Calculated properties

When Ta$_5$WN$_3$ [Cm] is calculated with DFT (r2SCAN), the average distance from the W site to its 3 nearest neighbors is 2.128 Å.